Simulation summary

At the DFT (PBEsol) level, N_O (site 1 of 3) in tetragonal SiO2 in I4_1/amd, tetragonal (6.25% N substitution) shows a net spin moment of the cell of 1 μB and a largest spin moment on one atom of 0.553 μB.

According to DFT (PBEsol), Br_Se (site 2 of 4) in rhombohedral Cd3Zn5Se4Te4 in R3m, rhombohedral (25% Br substitution) (remark: doubtful) has a net spin moment of the cell of 0.131 μB and a largest spin moment on one atom of 0.042 μB.